{"formula": "Hf₃CoIrCuAl₃", "sg": "P6̄, #174", "xc": "r²SCAN", "average net Bader charge per Hf atom [e]": 1.54, "average net Bader charge per Co atom [e]": -1.94, "average net Bader charge per Ir atom [e]": -3.12, "average net Bader charge per Cu atom [e]": -2.68, "average net Bader charge per Al atom [e]": 1.04}
{"formula": "Ba₂MgPd₄Sn₃", "sg": "P4̄m2, #115", "xc": "r²SCAN", "average net Bader charge per Ba atom [e]": 1.27, "average net Bader charge per Mg atom [e]": 1.44, "average net Bader charge per Pd atom [e]": -1.04, "average net Bader charge per Sn atom [e]": 0.06}
{"formula": "KZnP", "sg": "P6₃/mmc, #194", "xc": "r²SCAN", "average net Bader charge per K atom [e]": 0.77, "average net Bader charge per Zn atom [e]": 0.44, "average net Bader charge per P atom [e]": -1.21}
{"formula": "Cu₆GeNbS₈", "sg": "P6₃mc, #186", "xc": "r²SCAN", "average net Bader charge per Cu atom [e]": 0.54, "average net Bader charge per Ge atom [e]": 1.32, "average net Bader charge per Nb atom [e]": 1.72, "average net Bader charge per S atom [e]": -0.79}
{"formula": "YGaS₃", "sg": "Ama2, #40", "xc": "r2SCAN+rVV10", "average net Bader charge per Y atom [e]": 2.05, "average net Bader charge per Ga atom [e]": 1.32, "average net Bader charge per S atom [e]": -1.12}
{"formula": "RbZnSbBr6", "sg": "P312", "xc": "r2SCAN+rVV10", "average net Bader charge per Rb atom [e]": 0.86, "average net Bader charge per Zn atom [e]": 1.11, "average net Bader charge per Sb atom [e]": 1.44, "average net Bader charge per Br atom [e]": -0.57}
{"formula": "W₂RhPt₅", "sg": "Amm2, #38", "xc": "r²SCAN", "average net Bader charge per W atom [e]": 1.36, "average net Bader charge per Rh atom [e]": -0.18, "average net Bader charge per Pt atom [e]": -0.51}
{"formula": "ordered Hg₀.₅Cd₀.₅Te", "sg": "Pbcn, #60", "xc": "r2SCAN+rVV10", "average net Bader charge per Hg atom [e]": 0.15, "average net Bader charge per Cd atom [e]": 0.57, "average net Bader charge per Te atom [e]": -0.36}